{"formula": "Cu diffusion along the Σ7 (0001) twist grain boundary in hcp Ru", "xc": "DFT-PBEsol", "remark": "the same calculation in r2SCAN missed its lab check", "migration barrier of the pair of substitutional Cu and a vacancy on Ru sites (along [3-1-20]) [eV]": 1.69, "migration barrier of the pair of substitutional Cu and a vacancy on Ru sites (along [-15-40]) [eV]": 1.69}